{"formula": "monoclinic Ag2InSe2S", "sg": "Cc, No. 9", "case": "(010) surface plane, 18.7 Å slab", "xc": "r²SCAN", "vacuum work function [eV]": 5.96}
{"formula": "cubic ScAgZn2", "sg": "F-43m, No. 216", "case": "substitutional Pd on the Ag site, sublattice concentration 1/8", "xc": "r²SCAN", "substitution energy E_sub [eV]": -1.07}
{"formula": "cubic NaSrAs", "sg": "F-43m, No. 216", "case": "neutral missing Na atom, 24-site supercell", "xc": "r2SCAN+D4", "total spin magnetic moment of the cell [Bohr magnetons]": 1, "largest on-site spin moment [Bohr magnetons]": 0.091}
{"formula": "tetragonal YPt6Ga", "sg": "P4/mmm, No. 123", "case": "substitutional Cu on the Pt site (next to 2 Ga, 8 Pt and 2 Y), sublattice concentration 1/24", "xc": "GGA-PBEsol", "substitution energy E_sub [eV]": 0.33}
{"formula": "InNiO3", "sg": "R3c", "case": "(11-20) surface, 7.8 Å film", "xc": "GGA-PBEsol", "electron affinity χ [eV]": 5.82}
{"formula": "monoclinic CdIn2S2Se2", "sg": "C2, No. 5", "case": "neutral missing Cd atom, 35-site supercell", "xc": "PBEsol+D3(BJ)", "total spin magnetic moment of the cell [Bohr magnetons]": 1.993, "largest on-site spin moment [Bohr magnetons]": 0.471}
{"formula": "Hf2MoPt", "sg": "Fm-3m", "case": "Zr substituting for Hf, 25% Zr", "xc": "PBEsol+DMFT", "largest screened d-shell local moment in the paramagnetic phase [Bohr magnetons]": 0.058, "largest unscreened (instantaneous) d-shell local moment [Bohr magnetons]": 1.649}
{"formula": "tetragonal MgYGe", "sg": "I4/mmm, No. 139", "case": "(001) surface plane, 7.6 Å slab", "xc": "AM05", "surface energy [J/m²]": 1.02}
{"formula": "tetragonal TiGaAl", "sg": "I4_1/amd, No. 141", "case": "(001) surface plane, 12.0 Å slab", "xc": "r2SCAN+SOC", "near-Fermi-level density of states (DOS, window half-width ≈ 0.2 eV) [states/eV per atom]": 0.442}
{"formula": "orthorhombic Pd2PtGe2", "sg": "Cmc2_1, No. 36", "case": "(100) surface plane, 3.8 Å slab", "xc": "HSE", "calculated band gap [eV]": 0.00}
{"formula": "tetragonal V8Rh", "sg": "I4/mmm, No. 139", "case": "neutral missing vanadium atom (next to 2 Rh and 6 V), rhodium-rich, 27 atoms/cell", "xc": "HSE", "remark": "doubtful: it includes the strain energy of another functional's geometry", "defect formation energy [eV]": 2.93}
{"formula": "A15 Cr3Si", "xc": "HISS", "near-Fermi-level density of states (DOS, window half-width ≈ 0.4 eV) [states/eV per atom]": 0.444}